| Formula | Symmetry | Theory | Enthalpy of formation [eV per atom] |
|---|---|---|---|
| NaLi2Si | P63/mmc | r2SCAN | 0.0 |
| CsSnVSe$_{4}$ | P$\bar{1}$ | r2SCAN+rVV10 | -0.9 |
| CaMn$_{2}$B$_{6}$ | Immm | r2SCAN | -0.5 |
| Zr$_{3}$Cu$_{4}$Ge$_{4}$ | Immm | PBE | -0.5 |
| KCuF4 | C2/c | r2SCAN+rVV10 | -2.2 |
| K2Na3TlO4 | Ibam | r2SCAN | -1.2 |
| Ba3ZnMn2O6 | C2 | HSE06 | -2.2 |
| barium manganese tungstate | R$\bar{3}$m | r2SCAN | -2.7 |
| CuPt-ordered InGaP2 | R3m | r2SCANh | -0.4 |
| CsPd$_{6}$S$_{3}$ | Cmmm | r2SCAN | -0.4 |
| Th$_{3}$Ni$_{3}$Sn$_{4}$ | I$\bar{4}$3d | r2SCAN | -0.6 |
| lithium aluminum telluride | P3m1 | r2SCAN+D3 | -0.7 |
| MgIr$_{3}$B$_{2}$ | P6/mmm | r2SCAN | -0.3 |
| Li2MgS2 | Pmn21 | r2SCAN | -1.6 |
| La$_{3}$Cu$_{2}$Br$_{2}$ | P$\bar{3}$m1 | r2SCAN | -1.0 |
| Rb$_{2}$NaAu$_{3}$Bi$_{2}$ | C2/m | r2SCAN+rVV10 | -0.4 |